Calculated properties

formula & space group & case & method & λ$_{ep}$ (r2SCAN, with any SOC correction) \\
\hline
Pd$_{2}$Si & I4/mmm & - & linear response in r2SCAN & 0.27 \\
Y$_{2}$In$_{3}$ & Fdd2 & - & linear response in r2SCAN & 0.44 \\
YNi$_{4}$In$_{6}$ & I-42m & - & linear response in r2SCAN & 0.18 \\
MoAlB MAB phase & - & - & linear response in r2SCAN & 0.22 \\
MoZn$_{3}$ & I4/mmm & spin-orbit: if heavy & linear response in r2SCAN & 0.44 \\
bcc Mo & - & - & linear response in r2SCAN & 0.43 \\
Li4YP2 & R-3m & - & linear response in r2SCAN & 0.28 \\
SrCu4Si3 & P4/mmm & spin-orbit: if heavy & linear response in r2SCAN & 0.37 \\
Mg$_{3}$NiSi$_{3}$ & C2/m & - & linear response in r2SCAN & 0.42 \\
CaLa$_{2}$Cu$_{6}$ & P6/mmm & - & linear response in r2SCAN & 0.47 \\
Ti$_{3}$GaN & Cmcm & - & linear response in r2SCAN & 0.37 \\
LaPd$_{5}$ & P6/mmm & - & linear response in r2SCAN & 0.70 \\
Sc$_{5}$Si$_{6}$ & Cmmm & - & linear response in r2SCAN & 0.24 \\
RhAs & Pnma & - & linear response in r2SCAN & 0.43 \\
PrMg$_{2}$Rh & Cmcm & - & linear response in r2SCAN & 0.53 \\
TiAlGe & Cmcm & - & linear response in r2SCAN & 0.31 \\
Mg$_{6}$Rh$_{5}$Cu & Immm & - & linear response in r2SCAN & 0.18 \\
Sr$_{2}$CaRh & Cmcm & - & linear response in r2SCAN & 0.18 \\
Ti3Ru & Immm & - & linear response in r2SCAN & 0.69 \\
CaLaGa2 & Amm2 & - & linear response in r2SCAN & 0.50 \\
ScPdCu$_{4}$ & F-43m & - & linear response in r2SCAN & 0.37 \\
Sc$_{4}$SiSe$_{3}$ & I4/mmm & - & linear response in r2SCAN & 0.28 \\
Ba$_{2}$Zn & I4/mmm & - & linear response in r2SCAN & 0.50 \\
intermetallic SmPd2Al3 & P6/mmm & - & linear response in r2SCAN & 0.42 \\